Q: What does GW (G0W0@r²SCAN) give for CdMg₂O₆Zn₃ (#6)?
A: The calculated maximum gap around the Fermi energy is 2.616 eV and the calculated gap between the highest occupied and lowest unoccupied levels is 2.616 eV.